Simulation summary

Compound & Symmetry & System & expt. & Method & Remark & Result \\
\hline
MoVS2Te2 & #156 & - & - & r2SCAN+D3(BJ) & - & DOS within ~0.4 eV of E_F 0.211 states/eV per atom; DOS spin polarization near E_F -21.56 %; largest on-site spin moment 0.815 μB \\
YSc2In2N5 & R-3m & neutral Sc vacancy, 30-atom cell & - & GGA-PBEsol & - & average outward relaxation of the first-neighbor shell around the defect 0.169 Å; maximum atomic displacement in the host lattice 0.185 Å \\
ordered Mg0.4Zn0.6O & #160 & - & - & MACE-MPA-0+D3(BJ) (machine-learned potential) & - & G_H 42.94 GPa; E_VRH 116.3 GPa; elastic stiffness constant C11 211.1 GPa; elastic stiffness constant C12 102.5 GPa; elastic stiffness constant C13 85.69 GPa; elastic stiffness constant C33 226.5 GPa \\
ordered In0.5Al0.5As0.5Sb0.5 & #156 & neutral arsenic vacancy (VAs), 36-atom cell, μ_i = μ_i(pure element) & - & LDA & doubtful & formation energy 2.1 eV \\
hafnium orthosilicate & #14 & - & HfSiO4 (hafnon (zircon structure), I41/amd): formation enthalpy = -2050.6 kJ/mol (298 K, drop solution calorimetry) & SevenNet-l3i5 (machine-learned potential) & - & formation energy per atom -2.9 eV/atom \\
Li2LuCl5 & I4/m & (100) surface, 8.1 Å film & - & GGA-PBE & - & electron affinity (EA) 3.8 eV \\
NaLiAl2O4 & C2/m & Ag substituting for Na, 1 in 4 & - & r²SCAN & doubtful: it includes the strain energy of another functional's geometry & substitution energy E_sub 3.9 eV \\
ordered Sn0.25Si0.75 & #10 & - & - & r²SCAN & - & formation energy per atom 0.1 eV/atom \\
In4N3BrCl2 & #8 & - & - & GGA-PBEsol & - & average bond length from Cl to its 2 closest atoms 2.619 Å; average bond length from Br to its 2 closest atoms 2.848 Å \\
ordered In0.5Sc0.5N(11-20) slab & #156 & film 7.1 angstroms in thickness & - & HSE & - & calculated bandgap 2.3 eV \\
Zn2SSe & R3m & (11-20) surface, 5.8 Å film & - & PET-MAD-S 1.6 (machine-learned potential) & - & surface formation energy 0.5 J/m^2 \\
ordered Hf0.5Zr0.5SnS4 & #6 & sheet, layer count 1 & - & optB88-vdW & doubtful: it includes the strain energy of another functional's geometry & formation energy per atom -1.0 eV/atom \\